DFT results

crystal & symmetry & theory & theoretical direct band gap [eV] \\
\hline
Cd2SeTe & I-42d & BLYP & 0.258 \\